compound, system, functional, remark, result
Ge-doped Σ9 (114)[11̄0] symmetric tilt grain boundary of fcc Rh, "solute swapped for a Rh atom 1.7 Å from the plane of the boundary, one per 1.23 nm² of boundary area", r2SCAN, this method missed its lab check, segregation energy from substitutional solution in bulk rhodium (negative when the solute is bound) -0.25 eV
interfacial Ru in the Rh(111)/N-TiN(111) coincidence interface (N-terminated TiN), "on the most loosely packed Rh site, 1.00 nm²/solute, 16:13 matched surface cells, rotated 13.9°, TiN strained by -0.4%/-0.4%", r2SCAN, "not checked against measurements; an idealized interface, with no sites tried inside the TiN", segregation energy from substitutional solution in bulk rhodium (negative when the solute is bound) -0.04 eV
Mn at the coincidence interface between Rh(111) and bilayer graphene, "0.81 nm² per solute atom, 13:16 coincidence of surface unit cells, 13.9° in-plane rotation, strain in graphene of -1.6% and -1.6%", rev-vdW-DF2, "not checked against measurements; an idealized interface, with no sites tried inside the graphene", solute segregation energy to the lowest-energy site from a substitutional site in bulk Rh (negative if bound) -0.21 eV